At the harmonic transition-state theory on r2SCAN+rVV10//rev-vdW-DF2 level, the reaction Ir(CH2CH)(C2H4)(acac)* → Ir(C2H4)(acac)* + CH2CH* on Ir(100) (acac: acetylacetonate) (remark: the same calculation in rev-vdW-DF2 missed its lab check on barriers) shows a lg(k_fwd/s⁻¹) at 200 °C of 4.8, a lg(k_fwd/s⁻¹) at 300 °C of 6.3, a lg(k_fwd/s⁻¹) at 400 °C of 7.4 and a log10 of the reverse rate constant in s⁻¹ at 300 °C, per site at unit coverages of 1.0.
At the HSE06 hybrid DFT level, interstitial Cu in wurtzite BeO (P63mc) (in the lowest form on its migration path) (remark: a rival form or path lies close; the supercell may bias an open shell's anisotropy; not checked against measurements) shows an algebraically smallest eigenvalue of Pij, the elastic dipole tensor, in the 0 charge state (positive if the crystal expands) of 21.2 eV, a second-largest principal component of the elastic dipole tensor for charge state 0 (positive if the defect expands the lattice) of 22.7 eV and a highest principal component of the elastic dipole tensor, P_max (charge state 0, positive for expansion of the host) of 35.3 eV.